formula, case, functional, remark, result
the reaction AlH3(N(CH3)3)* → AlH2(N(CH3)3)* + H* on Ru(0001) precovered with 9.8 O per nm², 1.02 nm² cell, rev-vdW-DF2, "this method missed its lab check on clean surfaces' barriers; the layer rearranges into a higher form than its reference, and a lower one may exist; any barrier to entering the layer is left out", energy of the transition state relative to the gas-phase reactant -3.07 eV
N₂H₄ decomposition (N₂H₄* → 2 NH₂*) on Rh(211) predosed with 1.7 EtCp per nm², in-plane cell area 1.78 nm², RPBE//rev-vdW-DF2, any barrier to entering the layer is left out, energy of the transition state relative to the gas-phase reactant -0.40 eV
reaction HCOOH* → HCO* + OH* on Ir(211) precovered with 1.6 hfac per nm², "1.82 nm² cell, hfac: hexafluoroacetylacetonate", optB88-vdW//rev-vdW-DF2, "the same calculation in rev-vdW-DF2 missed its lab check on clean surfaces' barriers; the barrier may be too high, as the path starts above the reactants' lowest state; any barrier to entering the layer is left out", energy of the transition state relative to the gas-phase reactant -0.48 eV
the reaction Mo((CH3)3CN)2(N(CH3)2)2* → Mo((CH3)3CN)2(N(CH3)2)* + N(CH3)2* on Mo(110) precovered with 14.3 Al per nm², 1.75 nm² cell, RPBE//rev-vdW-DF2, -, "energy of the transition state relative to the gas-phase reactant 1.21 eV; energy of the transition state less that on the clean surface, both relative to the gas 1.00 eV"